Computed values

Al1 Fe3 (space group I4/mmm, tetragonal) | r2SCAN+SOC | m_orb(Al) for M ∥ c: -0.001 Bohr magnetons | mL(Al) with spins along the a direction: -0.002 Bohr magnetons
SiAlLaON glass (27.6 at.% Si, 7.4 at.% Al, 3.9 at.% La, 39.1 at.% O and 22 at.% N) | r2SCAN+U with HSE06's shift (remark: a learned potential made the glass) | computed Tauc gap: 4.987 eV | refractive index n at λ = 633 nm: 1.786
Bi2 Ca1 O6 (space group P4₂/mnm, tetragonal), (1 0 0) face, terminated by O over 2 O and CaBi₂ | r2SCAN | vertical relaxation of surface oxygen (negative towards the centre of the slab): 0.09 Å
Ir1 Si3 Sr1 (space group I4mm, tetragonal) | r2SCAN | modulus of the iridium nuclear quadrupole coupling e²Qq/h: 107 MHz | highest ν_NQR(Ir): 53.4 MHz